DFT results

BaRuF5 in P21/c by r²SCAN -> bulk modulus 57 GPa
TaWO5 in C2/c by r2SCAN+U -> density 8.67 g/cm³, energy above competing phases 29 meV/atom
CaMn3Ge in P4/nmm, no. 129 by r²SCAN -> largest atomic moment 3.92 μB, magnetisation 0.00 T, size of the spin polarisation at Fermi level 95 %
ordered Ag3AuTe1.5S0.5 in R32, no. 155 by r2SCAN+rVV10 -> computed band gap 0.42 eV
Ni6Ir in P-1, no. 2 by r²SCAN -> density 11.55 g/cm³, energy above competing phases 1 meV/atom, cohesive energy 5.01 eV/atom, states at Fermi level 0.99 per eV per atom
FeWO3F3 in R3 by r²SCAN -> largest atomic moment 3.94 μB, magnetisation 0.00 T, lead of parallel spins over the best other order -23 meV per magnetic atom
LiMnPtSn in F-43m, no. 216 by r²SCAN -> bulk modulus 111 GPa
FeO3 in I222, no. 23 by r2SCAN+U -> shear modulus 21 GPa, Young's modulus 59 GPa
ZnScInSe4 in P21/m, no. 11 by r2SCAN+rVV10 -> formation energy -1.18 eV/atom
Sc2RhIr11Sn2B2 in P4/mmm, no. 123 by r²SCAN -> shear modulus 131 GPa, Young's modulus 338 GPa
ordered CoGe0.5Si0.5 in P21, no. 4, (021) surface, nonmagnetic calculation by r²SCAN -> surface energy 1.79 J/m2
Cs2KZrSF5 in I4mm, no. 107 by HSE06 -> computed band gap 4.80 eV
Sc2VN3 in C2/m, no. 12 by r²SCAN -> shear modulus 163 GPa, Young's modulus 394 GPa
FeAl2B2 in P4/mbm, dilute Co solute by PBEsol -> heat of solution of Co on Fe's site -1.21 eV, heat of solution of Co on Fe's site at saturation 0.15 eV, change of volume by one atom of Co on Fe's site 0.1 Å³
SrMoSiO6 in P1, no. 1 by r²SCAN -> formation energy -2.81 eV/atom
calcium scandium oxide in Pnma, no. 62 by r2SCAN+rVV10 -> density 3.95 g/cm³, energy above competing phases -24 meV/atom, cohesive energy 6.91 eV/atom [experimental value: density 3.89 g/cm³]
HgThTe2 in Fm-3m by HSE06 -> computed band gap 0.57 eV
diboron trioxide in I213, no. 199 by HSE06 -> computed least direct gap 8.51 eV
MnSb3 in Im-3 by r²SCAN -> volume 27.9 Å³/atom
NiAu2As2 in P4/mmm by r2SCAN+rVV10 -> formation energy 0.07 eV/atom
Lu2In3P5 in Cmc21, no. 36 by r2SCAN+rVV10 -> density 5.26 g/cm³, energy above competing phases 277 meV/atom, cohesive energy 4.14 eV/atom
jacutingaite (HgPt2Se3) by r²SCAN -> magnetic moment 0.00 μB/atom
ScMoN2 in R-3m by r²SCAN -> magnetic moment 0.00 μB/atom
K3Mg2Mn4Zn6P9 in Cm, no. 8 by r²SCAN -> magnetic moment 0.00 μB/atom